formula  space group  functional  rms group velocity of electrons at the Fermi energy [10⁵ m/s]  ωp,a [eV]  plasma frequency along the b axis [eV]  Drude plasma frequency for E ∥ c [eV]
Zr2Be2In  P4/mbm  DFT (r2SCAN)  3.79  2.90  2.90  3.65